Simulation summary

crystal, space group, case, theory, remark, result, measured
Sc3InN4, Pm-3m, -, DFT (LDA), -, Debye temperature (elastic) 757.5 K, -
ordered K0.4Na0.6Cl(100), No. 139, film thickness 6.3 Å, r2SCAN0+D4, -, ionization energy 7.37 eV, -
ordered FeSe0.75S0.25, -, 2D form, DFT (LDA), -, mean distance to the closest neighbouring atom 2.174 Å; thickness excluding van der Waals radii 2.750 Å; unit-cell parameter a 5.058 Å; mean S–neighbor distance (4 nearest neighbors) 2.120 Å; mean Se–neighbor distance (4 nearest neighbors) 2.263 Å, -
GeTi3O8, No. 12, "neutral missing O atom (v_O) (site 1 of 3), supercell size: 48 atoms, reference: pure elements", SevenNet-l3i5 (machine-learned potential), -, formation energy E_f 3.87 eV, -
Mg2AsH, No. 123, "neutral missing As atom (v_As), calculated in a cell of 32 atoms", DFT-PBEsol, -, mean outward NN displacement Δr around the defect 0.018 Å; maximum atomic displacement in the host lattice 0.104 Å, -
Nb3MoCN2, I4mm, -, PET-OMat-S (machine-learned potential), -, E_f -0.64 eV/atom, -
zinc-blende SiC(110), -, 9.3 Å film with H-terminated surfaces, DFT (r2SCAN), doubtful: it includes the strain energy of another functional's geometry, surface energy referenced to the bulk and molecular H2 -0.067 J m⁻², -
KYF4, No. 166, -, DFT-PBE, -, minimum optical phonon frequency ω_min at the Γ point (imaginary modes negative) 87.11 cm⁻¹, -
ordered W0.5Mo0.5O3, No. 6, "2D form, 2 ML", DFT (r2SCAN), doubtful, ionization energy 8.08 eV, -
ordered Sn0.5Ge0.5Se2, No. 82, "Sn-site Fe (Fe_Sn), 1 out of 5", DFT-PBE, -, calculated largest energy gap near the Fermi level 0.244 eV; calculated energy gap between occupied and unoccupied states 0.244 eV, -
beta-CuI(10-10), No. 186, film thickness 14.5 Å, rev-vdW-DF2, doubtful: it includes the strain energy of another functional's geometry, surface formation energy 0.23 J m⁻², -
LuNi2B2C, No. 139, -, DFT-PBE, -, E_f -0.51 eV/atom, -
TiSnSe4, P2/m, "Sb substituting for Sn, 1 in 4", DFT (LDA), -, substitution energy 0.25 eV, -
MgCdZn6O8, No. 8, -, PBE+D3, -, CBM effective mass 0.15 m_0, -
SnGeSb4Te8, No. 8, -, PBE+D3(BJ), -, volume 30.8 Å³/atom, -
Hf6ZrTiC2N6, No. 6, -, PET-MAD-S 1.6 (machine-learned potential), -, volume 11.7 Å³/atom, -
chalcopyrite AgGaSe2, I-42d, "(110) surface, 4.3 Å film", AM05, -, electron affinity 3.67 eV, -
monoclinic ZrO2, P21/c, "(010) surface, 5.2 Å film", DFT (LDA), doubtful: the cell's symmetry or starting geometry may have kept it from a lower structure, electron affinity 1.80 eV, ZrO2 (phase not stated): electron affinity = 2.07 eV
RuNi, R-3m, "(10-10) surface, 3.8 Å film", MACE-MPA-0 (machine-learned potential), -, surface formation energy 2.28 J m⁻², -
KNa4CuSb2, R-3m, -, SevenNet-0 (machine-learned potential), -, enthalpy of mixing ΔH_mix from the R-3m end members K5CuSb2 and Na5CuSb2 -13.15 meV atom⁻¹, -
Pb8Se3STe4, No. 139, -, PET-MAD-S 1.6 (machine-learned potential), -, Debye temperature (elastic) 162.5 K, -
Sn3S2Se4, No. 146, "2D form, 1-layer slab", DFT (r2SCAN), doubtful, ionization energy 6.52 eV, -
Si2N2O, No. 36, "N-site S (S_N), 1 out of 12", DFT-PBE, -, total spin moment m_s of the cell 1 μ_B; highest spin magnetic moment among all atomic sites 0.243 μ_B, -
LaC2, -, "(001) film, about 13 Å thick, with I for the outermost C", DFT (r2SCAN), -, WF 2.79 eV, -